Calculated properties

compound, space group, system, functional, result, measured
cyclohexasulfur (sulfur), -, "(112̄0) biaxial strain, ε = -1.5%", r2SCAN+D3(BJ), onset of strong absorption (10 per μm) 3.141 eV; reflectance at 589 nm 21.93 %; refractive index at 589 nm 2.762; extinction coefficient at 589 nm 0.002; refractive index at 193 nm 1.476; extinction coefficient at 193 nm 1.333, "unstrained S (α, orthorhombic, Fddd): refractive index 2.0377 (at 589 nm, orthorhombic)"
trigonal Al₃As₂In₃Sb₄, #156, -, DFT (PBEsol), lowest optical phonon at the zone centre (negative if imaginary) 24.84 cm⁻¹, -